Calculated properties

V2MnSn5Si (C2), +3.6% biaxial strain in the (001) plane by SCAN → total magnetic moment per atom 0.69 μ_B/atom
Mn3CdO4 (Pmmm) by r2SCAN (remark: not the ground state) → total magnetic moment per atom 1.88 μ_B/atom
TaMnRh2 (P4/mmm, tetragonal) by PBEsol → total magnetic moment per atom 0.98 μ_B/atom
Mg2GdLi (I4/mmm), on the lattice of Mg2GdAg by r2SCAN → total magnetic moment per atom 0.00 μ_B/atom
TiTaNiAl5 (P4/mmm, tetragonal) by AM05+SOC → total magnetic moment per atom 0.11 μ_B/atom
V3SSe5 (Cm) by rev-vdW-DF2 → total magnetic moment per atom 0.27 μ_B/atom
CuNiO2 (C2/m, monoclinic), spiral magnetic structure, 120° turn angle by r2SCAN → total magnetic moment per atom 0.00 μ_B/atom
RbCuMnTe2 (I-4m2, tetragonal) by MS-PBEl → total magnetic moment per atom 1.00 μ_B/atom
NpSn3 (P4/mmm, tetragonal), +1.5% biaxial strain parallel to (100), zero out-of-plane strain by HISS → total magnetic moment per atom 0.00 μ_B/atom
dipotassium hexafluororhenate (P-3m1, trigonal) by r2SCAN → total magnetic moment per atom 0.33 μ_B/atom
SrFeBi2O6 (R3, rhombohedral), +3% strain along the [0001] axis, no transverse cell relaxation by r2SCAN → total magnetic moment per atom 0.40 μ_B/atom
Magnéli phase V8O15, under uniaxial strain of +1.5% in the [010] direction by HSE06 → total magnetic moment per atom 0.43 μ_B/atom
HoSH (P-6m2) by LDA → total magnetic moment per atom 1.32 μ_B/atom
CaLa2IrO6 (R-3, rhombohedral) by LDA → total magnetic moment per atom 0.10 μ_B/atom
MgMnBr6 (P312, trigonal) by WC → total magnetic moment per atom 0.38 μ_B/atom
WHf2VO8 (P2/m, monoclinic), same cell size and shape as WTi2VO8 by r2SCAN → total magnetic moment per atom 0.17 μ_B/atom
Mn2CoPd (P4/mmm) by PBEsol → total magnetic moment per atom 2.22 μ_B/atom
LiNiI4 (P2/m, monoclinic) by r2SCAN+rVV10 → total magnetic moment per atom 0.20 μ_B/atom
BaTi2AlO6 (Cm, monoclinic), under uniaxial strain of -1% in the [001] direction by PBEsol → total magnetic moment per atom 0.09 μ_B/atom
PuNi2Si2 (I4/mmm, tetragonal) by PBEsol → total magnetic moment per atom 0.00 μ_B/atom
Pt5Ni4Co (P4/mmm, tetragonal) by PBEsol → total magnetic moment per atom 0.59 μ_B/atom
TiFe3Al2 (P4/mmm, tetragonal) by r2SCAN-L → total magnetic moment per atom 0.24 μ_B/atom
CrSn (P213) by v2-sregTM (remark: not the ground state) → total magnetic moment per atom 0.99 μ_B/atom
Cr3Ge (Fm-3m, cubic) by LDA (VWN) → total magnetic moment per atom 0.00 μ_B/atom
Fe3Cu (Fm-3m, cubic) by PBEsol → total magnetic moment per atom 1.84 μ_B/atom
FeVSb2O8F2 (P-1), on the lattice of FeVP2O8F2 by HSE06 → total magnetic moment per atom 0.21 μ_B/atom
GeCu2O4 (C2/c), -0.5% biaxial strain in the (110) plane by HSE06 → total magnetic moment per atom 0.00 μ_B/atom
BaCrS2 (P4/nmm), +3% biaxial strain in the (001) plane by HSE12s → total magnetic moment per atom 1.00 μ_B/atom
Mg2MoInO6 (R3, rhombohedral) by CAM-B3LYP → total magnetic moment per atom 0.10 μ_B/atom
BaFePtP2 (F222), -1.5% uniaxial strain along [110] by r2SCAN → total magnetic moment per atom 0.00 μ_B/atom
MgAg2Mn2O6 (R-3, rhombohedral) by HSE06 → total magnetic moment per atom 0.55 μ_B/atom
Sr2LaFe3O9 (P-3m1, trigonal) by HSE12s → total magnetic moment per atom 0.87 μ_B/atom